DFT results

crystal & space group & method & Ir quadrupolar coupling constant CQ (absolute value) [MHz] & maximum iridium nuclear quadrupole resonance (NQR) frequency [MHz] \\
\hline
Pt14IrCo & Amm2 & DFT (r2SCAN) & 49.8 & 27.5 \\
Ga2IrTi & Cmcm & DFT (r2SCAN) & 286 & 146 \\